We ran DD-PBE0 + transition-state theory with r²SCAN prefactors on interstitial H in amorphous InGaZnO4 (mean over sites) (remark: a learned potential made the glass; not checked against measurements; in r2SCAN it would probably ionise first at some sites) and found that its log10 hopping rate [s⁻¹], easiest (lowest-Ea) H hop among metals, charge -1, 100 °C is 2.4, its log10 hopping rate [s⁻¹], easiest (lowest-Ea) H hop among metals, charge -1, 250 °C is 5.5 and its log10 hopping rate [s⁻¹], easiest (lowest-Ea) H hop among metals, charge -1, 400 °C is 7.2.